Simulation summary

We ran r2SCAN meta-GGA on the (3 1 1) face of AgCu₄Th (#216) and found that its adsorption energy of whole CH4 in r2SCAN is -0.25 eV. When CaPd2O5 (P-1) is calculated with r2SCAN meta-GGA, the formation energy is -1.2 eV per atom. When CuAgBaTe₂ (#62) is calculated with HSE06+D3, the calculated band gap is 1.4 eV. We ran a learned potential, on a structure that the potential relaxed and DFT didn't on Fe₄Ti₅Li₂ (#139) and found that its volume by a learned potential, on a structure that it relaxed and DFT didn't is 14.53 Å³ per atom, its formation energy by a learned potential, on a structure that it relaxed and DFT didn't is -0.119 eV per atom and its energy above rivals by a learned potential, on a structure that it relaxed and DFT didn't is 106 meV per atom. When Al₅₄Co₁₂La₅ (#191) is calculated with r2SCAN meta-GGA, the calculated band gap is 0.0 eV. When Sr₂RbNCl₂ (#164) is calculated with r2SCAN+rVV10, the formation energy is -1.9 eV per atom. We ran HSE06 hybrid DFT on RaB₂O₄ (#60) and found that its calculated least direct gap is 6.07 eV. When a F interstitial (Fᵢ) in monoclinic scandium oxide is calculated with the study of a defect (r2SCAN, against HSE06's band edges), the defect's formation energy in mid-gap, under the growth that favours it is 1.55 eV and the mid-gap cost of interstitial F from its element is -1.75 eV.